| Crystal | Space group | Theory | Result |
|---|---|---|---|
| CsAg2ScP2O8 | P-3m1 | HSE12 | C13 53.77 GPa; C33 94.39 GPa; C44 45.51 GPa; Poisson's ratio (Voigt–Reuss–Hill average) 0.282; polycrystalline longitudinal sound velocity 5.265 km/s; transverse elastic wave velocity in the polycrystal 2.900 km/s |
| Ba$_{3}$Sc$_{2}$S$_{6}$ | I4/mmm, no. 139 | GGA-PBEsol | C13 28.74 GPa; C33 88.96 GPa; C44 17.76 GPa; Poisson's ratio (Voigt–Reuss–Hill average) 0.299; polycrystalline longitudinal sound velocity 4.694 km/s; transverse elastic wave velocity in the polycrystal 2.515 km/s |
| Sc$_{2}$OS | R$\bar{3}$m, no. 166 | GGA-PBEsol | C13 91.08 GPa; C33 231.1 GPa; C44 103.2 GPa; ħω_p (directional average) 1.702 eV; Drude plasma frequency for light polarized in the basal plane 1.902 eV; bulk resistivity × MFP, directional mean 58.31 10⁻¹⁶ Ω m² |
| PdNiSn$_{2}$ | P4/mmm, no. 123 | GGA-PBEsol | C13 113.1 GPa; C33 144.1 GPa; C44 4.86 GPa; ħω_p (directional average) 6.483 eV; Drude plasma frequency for light polarized in the basal plane 6.389 eV; ω$_{p}$ ∥ c 6.666 eV |
| Na$_{2}$CdI$_{4}$ | I$\bar{4}$2m, no. 121 | GGA-PBEsol | C13 3.40 GPa; C33 3.12 GPa; C44 1.29 GPa; Poisson's ratio (Voigt–Reuss–Hill average) 0.397; polycrystalline longitudinal sound velocity 1.130 km/s; transverse elastic wave velocity in the polycrystal 0.468 km/s |
| NbNi$_{2}$Zn | P4/mmm, no. 123 | GGA-PBEsol | C13 163.5 GPa; C33 234.9 GPa; C44 125.2 GPa; ħω_p (directional average) 5.397 eV; Drude plasma frequency for light polarized in the basal plane 5.688 eV; ω$_{p}$ ∥ c 4.762 eV |
| TiCuAl2 | P4/mmm | GGA-PBEsol | C13 90.18 GPa; C33 188.0 GPa; C44 102.8 GPa; Poisson's ratio (Voigt–Reuss–Hill average) 0.236; polycrystalline longitudinal sound velocity 6.964 km/s; transverse elastic wave velocity in the polycrystal 4.094 km/s |
| Ba$_{2}$Ca$_{2}$As$_{2}$O | I4/mmm, no. 139 | GGA-PBEsol | C13 22.11 GPa; C33 86.36 GPa; C44 23.20 GPa; Poisson's ratio (Voigt–Reuss–Hill average) 0.229; polycrystalline longitudinal sound velocity 4.441 km/s; transverse elastic wave velocity in the polycrystal 2.633 km/s |
| MgZn4Se5 | I-4 | GGA-PBEsol | C13 50.84 GPa; C33 81.77 GPa; C44 34.24 GPa; Poisson's ratio (Voigt–Reuss–Hill average) 0.321; polycrystalline longitudinal sound velocity 4.382 km/s; transverse elastic wave velocity in the polycrystal 2.249 km/s |
| MgAgZn | I4mm | GGA-PBEsol | C13 61.05 GPa; C33 101.4 GPa; C44 60.27 GPa; ħω_p (directional average) 7.710 eV; Drude plasma frequency for light polarized in the basal plane 8.132 eV; ω$_{p}$ ∥ c 6.786 eV |
| LiCdPTe$_{4}$ | I$\bar{4}$, no. 82 | GGA-PBEsol | C13 14.41 GPa; C33 21.87 GPa; C44 6.52 GPa; Poisson's ratio (Voigt–Reuss–Hill average) 0.345; polycrystalline longitudinal sound velocity 2.272 km/s; transverse elastic wave velocity in the polycrystal 1.104 km/s |
| AgMg$_{2}$GaSe$_{4}$ | I$\bar{4}$2m, no. 121 | GGA-PBEsol | C13 46.22 GPa; C33 62.83 GPa; C44 21.86 GPa; Poisson's ratio (Voigt–Reuss–Hill average) 0.362; polycrystalline longitudinal sound velocity 4.094 km/s; transverse elastic wave velocity in the polycrystal 1.905 km/s |
| ScAsO$_{3}$ | R3m, no. 160 | LDA | C13 61.75 GPa; C33 98.84 GPa; C44 25.21 GPa; Poisson's ratio (Voigt–Reuss–Hill average) 0.349; polycrystalline longitudinal sound velocity 5.943 km/s; transverse elastic wave velocity in the polycrystal 2.865 km/s |
| VMnIn | I4mm, no. 107 | HSE | C13 114.1 GPa; C33 230.9 GPa; C44 113.7 GPa; Poisson's ratio (Voigt–Reuss–Hill average) 0.250; polycrystalline longitudinal sound velocity 6.018 km/s; transverse elastic wave velocity in the polycrystal 3.475 km/s |
| CsKH2 | R3m | optB88-vdW | C13 3.95 GPa; C33 32.65 GPa; C44 7.62 GPa; Poisson's ratio (Voigt–Reuss–Hill average) 0.226; polycrystalline longitudinal sound velocity 2.986 km/s; transverse elastic wave velocity in the polycrystal 1.778 km/s |
| In$_{2}$Ga$_{5}$P$_{7}$ | R3m, no. 160 | GGA-PBEsol | C13 40.08 GPa; C33 160.9 GPa; C44 39.33 GPa; Poisson's ratio (Voigt–Reuss–Hill average) 0.259; H$_{V}$ (empirical estimate) 6.745 GPa; polycrystalline longitudinal sound velocity 5.606 km/s |
| VPd | P4/mmm, no. 123 | GGA-PBEsol | C13 155.7 GPa; C33 357.7 GPa; C44 135.8 GPa; Poisson's ratio (Voigt–Reuss–Hill average) 0.296; polycrystalline longitudinal sound velocity 6.149 km/s; transverse elastic wave velocity in the polycrystal 3.310 km/s |
| Rb$_{2}$CdGeSe$_{4}$ | I$\bar{4}$2m, no. 121 | GGA-PBEsol | C13 8.89 GPa; C33 69.62 GPa; C44 7.62 GPa; Poisson's ratio (Voigt–Reuss–Hill average) 0.288; polycrystalline longitudinal sound velocity 2.752 km/s; transverse elastic wave velocity in the polycrystal 1.502 km/s |
| RbSnP | P3m1, no. 156 | GGA-PBEsol | C13 15.44 GPa; C33 46.42 GPa; C44 14.10 GPa; Poisson's ratio (Voigt–Reuss–Hill average) 0.261; polycrystalline longitudinal sound velocity 3.519 km/s; transverse elastic wave velocity in the polycrystal 2.000 km/s |
| Cs3Ag3As2 | R-3m | GGA-PBEsol | C13 16.80 GPa; C33 41.12 GPa; C44 8.91 GPa; Poisson's ratio (Voigt–Reuss–Hill average) 0.335; polycrystalline longitudinal sound velocity 2.391 km/s; transverse elastic wave velocity in the polycrystal 1.191 km/s |
| In$_{2}$GaAl$_{2}$P$_{5}$ | I$\bar{4}$m2, no. 119 | GGA-PBEsol | C13 59.77 GPa; C33 112.8 GPa; C44 52.61 GPa; Poisson's ratio (Voigt–Reuss–Hill average) 0.278; H$_{V}$ (empirical estimate) 6.113 GPa; polycrystalline longitudinal sound velocity 5.893 km/s |
| Ba2NI | R-3m | GGA-PBEsol | C13 26.96 GPa; C33 78.06 GPa; C44 21.23 GPa; Poisson's ratio (Voigt–Reuss–Hill average) 0.306; polycrystalline longitudinal sound velocity 3.372 km/s; transverse elastic wave velocity in the polycrystal 1.781 km/s |
| MgSc$_{2}$ZrN$_{4}$ | I$\bar{4}$2m, no. 121 | GGA-PBEsol | C13 123.0 GPa; C33 177.1 GPa; C44 70.37 GPa; Poisson's ratio (Voigt–Reuss–Hill average) 0.351; polycrystalline longitudinal sound velocity 7.217 km/s; transverse elastic wave velocity in the polycrystal 3.455 km/s |
| YSc2In2N5 | R-3m | GGA-PBEsol | C13 99.83 GPa; C33 347.4 GPa; C44 86.27 GPa; Poisson's ratio (Voigt–Reuss–Hill average) 0.263; polycrystalline longitudinal sound velocity 7.175 km/s; transverse elastic wave velocity in the polycrystal 4.069 km/s |